DFT results

[DFT (r2SCAN)] B2 CoFe [Pm-3m], (110) surface, 6.0 Å film: work function Φ = 4.90 eV
[DFT (PBE)] NiAs-type CrSe [P63/mmc], (10-10) surface, 6.5 Å film (remark: not the ground state): mean distance to the closest neighbouring atom = 2.618 Å, z_max − z_min of the slab's atomic positions = 5.393 Å, shortest nearest-neighbor distance = 2.616 Å
[DFT (PBE)] orthorhombic boron nitride [Fmm2, #42], free-standing 2D crystal, number of layers: 2: ionization potential (IP) = 5.75 eV
[rev-vdW-DF2] hexagonal MoSeTe [P-6m2, #187], neutral point defect V_Mo (next to 6 Te), 24-atom simulation cell, with respect to the elemental phases (remark: doubtful: it includes the strain energy of another functional's geometry): formation energy = 2.32 eV
[RPBE] monoclinic W2MoSi6 [C2/m, #12], (100) facet, 7.8-Å-thick slab: density of electronic states g(E) within roughly 0.2 eV on either side of the Fermi level = 0.509 states/eV per atom
[DFT (r2SCAN)] monoclinic BiSb3Se3Te3 [Cm, #8], free-standing 2D crystal, number of layers: 2 (remark: doubtful): ionization potential (IP) = 5.40 eV
[PET-OMat-S (machine-learned potential)] trigonal titanium disulphide [P-3m1, #164], free-standing 2D crystal, 1-layer-thick film (remark: doubtful: it includes the strain energy of another functional's geometry): ΔE_f = -1.29 eV per atom
[DFT (r2SCAN)] trigonal TaNb2CN2 [P3m1, #156], neutral point defect Ta_Nb (next to 6 N), 24-atom simulation cell, with respect to the elemental phases: formation energy = 0.06 eV
[DFT (PBEsol)] LiGaSe2 [I-42d], (110) surface, 10.4 Å film: ionization potential (IP) = 6.03 eV
[DFT (PBE)] cubic barium difluoride [Fm-3m, #225], (111) facet, 14.5-Å-thick slab: electron affinity (EA) = 1.13 eV
[DFT (PBEsol)] GaAlBi2 [P3m1], (11-20) surface, 6.7 Å film: electron affinity (EA) = 4.41 eV
[DFT (PBE)] LiPd2Sb [Fm-3m], (110) surface, 4.5 Å film: work function Φ = 3.88 eV